Calculated properties

r²SCAN+D3(BJ) gives ZrVS4 (space group P2/m) a net magnetic moment of 0.17 μB per atom.

PBEsol+SOC gives half-Heusler ErPtBi a net magnetic moment of 0.85 μB per atom.